Interstitial Au in diamond cubic Si [Fd-3m] (in its lowest form at each charge) was studied in HSE06, where its relaxation volume in charge state +1 with the Fermi level at the valence band maximum equals 18.4 Å³, its relaxation volume in charge state +1 with the Fermi level at the conduction band minimum equals 15.5 Å³, its strain derivative of the defect formation energy, dE_f/dε, for biaxial tension in the (001) plane, q = +1, EF at the VBM equals -141 meV/%, its strain derivative of the defect formation energy for uniaxial stress along [110] (tensile strain positive), charge state +1, EF at the VBM, minimum over defect orientations equals -78 meV/% and its max. dE_f/dε over orientations (uniaxial stress ∥ [110], tensile ε > 0, q = +1, EF = E_VBM) equals -54 meV/%.

A Co-on-Si substitution (Co_Si) in 4H-SiC (most favourable atomic arrangement for each defect charge) was studied in HSEsol (remark: not checked against measurements), where its relaxation volume in charge state -2 with the Fermi level at the valence band maximum equals 4.9 Å³, its relaxation volume in charge state -2 with the Fermi level at the conduction band minimum equals 4.2 Å³, its strain derivative of the defect formation energy, dE_f/dε, for biaxial tension in the (001) plane, q = -2, EF at the VBM equals -61 meV/% and its dE^f/dε under [100] uniaxial tension, charge state -2, EF = EV equals -24 meV/%.